Computed values

La₂Rh₄Ga₃Ge in #115 by r2SCAN meta-GGA => interband imaginary permittivity ε″ at 0.5 eV 49, interband imaginary permittivity ε″ at 0.75 eV 50, interband imaginary permittivity ε″ at 1 eV 46, interband imaginary permittivity ε″ at 1.25 eV 35, interband imaginary permittivity ε″ at 1.5 eV 20, interband imaginary permittivity ε″ at 2 eV 19
Te in P63mc by r²SCAN+rVV10 => me* 0.10 mₑ; vs lab value: Te (P3121): electron mass = 0.08 m_e
Hf₃Pd₂Zn₃ in #189 by r2SCAN meta-GGA => width of the hyperbolic region 0.00 eV, average imaginary part of the interband relative permittivity (800–2500 nm) 37
Hf₂AlSi₃ in #38 by r2SCAN meta-GGA => Hf 5d partial density of states at the Fermi level per eV per Hf atom 0.46, Al 3p partial density of states at the Fermi level per eV per Al atom 0.11, Si 3p partial density of states at the Fermi level per eV per Si atom 0.094